Calculated properties

[r2SCAN meta-GGA] AlLuO₆Sc₂ (P6̄m2): lattice constant a = 3.422 Å, lattice constant c = 11.78 Å, density = 5.392 g/cm³, mean distance to the nearest neighbour = 2.007 Å, shortest distance from Al to its first shell of neighbours = 1.798 Å, longest distance from Al to its first shell of neighbours = 1.976 Å
[PET-MAD-S 1.6 (machine-learned potential)] Al₂As₃GaIn₃Sb₃ (Cm) (remark: without LO-TO splitting): highest zone-center phonon frequency = 307 cm⁻¹
[rev-vdW-DF2] Ge₂PdPt₃Si₂ (Pm): computed band gap = 0.0 eV
[GGA-PBEsol] HfO₈Zr₃ (P4̄m2), -2.4% biaxial strain in the (001) plane: computed band gap = 4.2 eV
[GGA-PBE] tetragonal BaO₂, +1% biaxial strain in the (110) plane: lowest optical phonon at the zone centre (negative if imaginary) = 101.9 cm⁻¹, mean electronic relative permittivity = 3.502, long-wavelength refractive index (mean over directions) = 1.871 [measured: unstrained BaO2 (I4/mmm): refractive index 1.775 (at 589 nm, middle principal value)]
[GGA-PBEsol] InN₄Sc₂Y (P2/m): hole mass (harmonic mean over directions) = 0.393 m_e, shear modulus (Hill average) = 125.4 GPa, Young's modulus (Hill average) = 308.4 GPa
[r2SCAN meta-GGA] C₄V₃Zr (R3̄m): density of states within about 0.2 eV of the Fermi level = 0.484 states/eV per atom
[MACE-MPA-0 (machine-learned potential)] Si₂TiV (Cmmm), +1.5% uniaxial strain along [001]: volume = 14 Å³ per atom
[GGA-PBEsol] SrNi2Ag3 (P6/mmm), -0.5% biaxial strain in the (0001) plane: volume = 18 Å³ per atom
[GGA-PBEsol] Hg₂Te₃Zn (C2): lattice constant a = 7.438 Å, lattice constant b = 4.572 Å, lattice constant c = 10.04 Å, density = 8.270 g/cm³, mean distance to the nearest neighbour = 2.682 Å, β of the conventional cell = 92.48 °
[GGA-PBE] La2YAl3O9 (P4/mmm), +0.75% biaxial strain in the (001) plane (remark: doubtful): hole mass (harmonic mean over directions) = 0.936 m_e
[GLLB-SC] MgO₄Zn₃ (P3m1), +1.6% biaxial strain in the (0001) plane, other dimensions held: mean electron effective mass = 0.29 electron masses